Computed values

Compound & Space group & System & Functional & Result \\
\hline
MoRh7 & Fm-3m & neutral Rh monovacancy (V_Rh) (next to 2 Mo and 10 Rh), molybdenum-rich, 32 atoms/cell & GGA-PBEsol & E_f 2.3 eV \\
Fe6PtPdNi2 & P4mm & (110) face, 5.6 Å thick & GGA-PBEsol & net magnetization 1.9 Bohr magnetons per atom \\
La2MnAu3Ge4 & P-4m2 & - & PBEsol+DMFT & largest lasting magnetic moment of any d shell in the paramagnetic regime 3.570 μB; max. instantaneous d moment 3.707 μB \\
MgSc4Ag & - & thin (101)-oriented layer, approximately 13 Å thick & EV93 & density of states within about 0.2 eV of the Fermi energy 1.665 states/eV per atom \\